Computed values

vdW-DF2 predicts that clean c-TaN(100) substrate, distorted, after ClF3 adsorption (coverage 0.65 per nm², reacted: split into Cl (on Ta) and 3 × F (on Ta), 3 Cl-F bonds opened) (remark: the same calculation in r2SCAN+rVV10 missed its lab check; the clean slab has a lower form in this method; the thin slab distorts; the surface is metastable, as it has a lower form) has a reactive adsorption energy from the gas (negative if exothermic) of -15.16 eV. r2SCAN+rVV10 predicts that XeF2 on Cl-terminated Si0.5Ge0.5(100)-(2×1), with one Cl per dimer atom (coverage 0.82 per nm², reacted: split into Xe (unbound), F (on Ge and Si) and F (on Si), 2 Xe-F bonds opened) (remark: not checked against measurements; one random arrangement of the alloy; other products may be lower) has a reactive adsorption energy from the gas (negative if exothermic) of -5.23 eV. ωB97M-V//r2SCAN+rVV10 predicts that HBr on non-crystalline HfO2 with 6.7 F per nm² (coverage 0.84 per nm², reacted: split into Br (on Hf) and H (on O), 1 Br-H bond opened) (remark: not checked against measurements; one small patch, and a learned potential made the glass; the surface is metastable, as it has a lower form; other products may be lower) has a reactive adsorption energy from the gas (negative if exothermic) of -1.49 eV. rev-vdW-DF2 gives Mo(110) with adsorbed SOCl2 and no other surface species or termination layer (coverage 0.89 per nm², reacted: split into S (on Mo), O (on Mo) and 2 × Cl (on Mo), 1 S-O and 2 S-Cl bonds opened) (remark: the same calculation in r2SCAN+rVV10 missed its lab check) a reactive adsorption energy from the gas (negative if exothermic) of -11.25 eV. rev-vdW-DF2//r2SCAN+rVV10 gives MeCHO adsorbed on amorphous SiO2 with 4.1 OH per nm² (coverage 0.69 per nm², reacted: its O on 1 Si, 1 of its C on 1 O, inserted into a surface bond, and in the surface 1 Si-O bond opened) (remark: the same calculation in r2SCAN+rVV10 missed its lab check; one small patch, and a learned potential made the glass; the surface is metastable, as it has a lower form; other products may be lower) a reactive adsorption energy from the gas (negative if exothermic) of -1.45 eV. RPBE gives CF adsorbed on Ru(0001), with a full layer of H in fcc hollows (coverage 0.99 per nm², reacted: CHF (with H from the surface, on Ru)) (remark: not checked against measurements; other products may be lower) a reactive adsorption energy from the gas (negative if exothermic) of -3.61 eV. rev-vdW-DF2//r2SCAN+rVV10 predicts that MeSO3H adsorbed on hydroxylated anatase TiO2(001), with 4.7 terminal OH per nm² (coverage 0.78 per nm², reacted: split into CH3SO3 (on Ti) and H (on O), 1 O-H bond opened) (remark: not checked against measurements; the real surface's reconstruction is left out; other products may be lower) has a reactive adsorption energy from the gas (negative if exothermic) of -1.25 eV. HSE06-D3//r2SCAN+rVV10 predicts that 1,3-dimethylimidazol-2-ylidene adsorbed on Si(100)-(2×1), with one OH and one H on each dimer, and every OH on the same side of the row (coverage 0.85 per nm², reacted: C5H9N2 (with H from the surface, unbound)) (remark: not checked against measurements; other products may be lower) has a reactive adsorption energy from the gas (negative if exothermic) of -1.22 eV. rev-vdW-DF2 gives ZnEt2 on the adsorbate-free W(110) surface (coverage 0.88 per nm², reacted: split into ZnC2H5 (on W) and C2H5 (on W), 1 Zn-C bond opened) (remark: the same calculation in r2SCAN+rVV10 missed its lab check; other products may be lower) a reactive adsorption energy from the gas (negative if exothermic) of -2.68 eV. ωB97M-V//r2SCAN+rVV10 predicts that Si2Cl6 adsorbed on bare monoclinic ZrO2(-111) (coverage 0.75 per nm², reacted: split into Si2Cl4 (on O and Zr) and 2 × Cl (on Zr), 2 Si-Cl bonds opened) (remark: not checked against measurements; other products may be lower) has a reactive adsorption energy from the gas (negative if exothermic) of -4.54 eV. r2SCAN+rVV10 predicts that clean NiSi(010) with adsorbed PCl3, face indexed in Pnma with b the shortest axis (coverage 0.89 per nm², reacted: split into PCl2 (on Ni and Si) and Cl (on Si), 1 P-Cl bond opened) (remark: not checked against measurements; the thin slab distorts; the surface is metastable, as it has a lower form; other products may be lower) has a reactive adsorption energy from the gas (negative if exothermic) of -3.32 eV. r2SCAN+rVV10 gives H2S on unpassivated IrO2(110) (coverage 0.83 per nm², reacted: split into SH (on Ir) and H (on O), 1 S-H bond opened) (remark: this method missed its lab check; the thin slab distorts; other products may be lower) a reactive adsorption energy from the gas (negative if exothermic) of -2.99 eV.